Simulation summary

We ran DFT (r2SCAN) on NbRh6Zn5 [Cmmm] and found that its Re ε_r at 633 nm wavelength is 4.6 and its ε″(633 nm) is 23.
We ran DFT (r2SCAN) on YTi4Co5 [P4/mmm] and found that its Re ε_r at 633 nm wavelength is 12 and its ε″(633 nm) is 21.
We ran DFT (r2SCAN) on IrCu5Ga2 [Pbam] and found that its Re ε_r at 633 nm wavelength is -8.4 and its ε″(633 nm) is 19.
When WRhPt2 [I-4m2] is calculated with DFT (r2SCAN), the Re ε_r at 633 nm wavelength is 18 and the ε″(633 nm) is 38.
We ran DFT (r2SCAN) on ThMgSi2 [I41/amd] and found that its Re ε_r at 633 nm wavelength is -2.6 and its ε″(633 nm) is 22.
We ran DFT (r2SCAN) on La3Ir3Ga8 [Immm] and found that its Re ε_r at 633 nm wavelength is 5.1 and its ε″(633 nm) is 26.
We ran DFT (r2SCAN) on Ca2ZnSn [Fm-3m] and found that its Re ε_r at 633 nm wavelength is -4.2 and its ε″(633 nm) is 14.
When Ca5Pd6Sn6 [Im-3m] is calculated with DFT (r2SCAN), the Re ε_r at 633 nm wavelength is 1.4 and the ε″(633 nm) is 21.
When LaPdCu4 [F-43m] is calculated with DFT (r2SCAN), the Re ε_r at 633 nm wavelength is 2.0 and the ε″(633 nm) is 18.
When Pt4SnGe [C2/c] is calculated with DFT (r2SCAN), the Re ε_r at 633 nm wavelength is -4.1 and the ε″(633 nm) is 21.
When Y6InSi2Te3 [C2/m] is calculated with r²SCAN+rVV10, the Re ε_r at 633 nm wavelength is 4.3 and the ε″(633 nm) is 9.5.
We ran DFT (r2SCAN) on Co3Zn2 [R-3m] and found that its Re ε_r at 633 nm wavelength is -6.1 and its ε″(633 nm) is 27.
When AgZr3S6 [R-3] is calculated with DFT (r2SCAN), the Re ε_r at 633 nm wavelength is 12 and the ε″(633 nm) is 3.2.
When La8AuGa2 [C2/m] is calculated with DFT (r2SCAN), the Re ε_r at 633 nm wavelength is -9.3 and the ε″(633 nm) is 24.
We ran DFT (r2SCAN) on Sc2AuZn2 [Cm] and found that its Re ε_r at 633 nm wavelength is -5.8 and its ε″(633 nm) is 15.
We ran DFT (r2SCAN) on LaCo2Ga [R-3m] and found that its Re ε_r at 633 nm wavelength is -4.7 and its ε″(633 nm) is 19.